HISS predicts that MgTi2W in P4/mmm, No. 123 has a density of states within about 0.2 eV of the Fermi energy of 0.597 states/eV per atom and a ⟨vF⟩ of 2.732 10⁵ m/s.
LAK gives PbTe2 in I4/mcm, No. 140 a density of states within about 0.2 eV of the Fermi energy of 0.037 states/eV per atom.